First-principles data

adsorbate-free Cu (111) facet, adsorbed product of the step MoF6 → MoF5* + F*, at a coverage of 1.14/nm² by r2SCAN on r2SCAN+rVV10 geometries (remark: may be in another magnetic state; the product may have lower forms) => work function with the adsorbate present 5.66 eV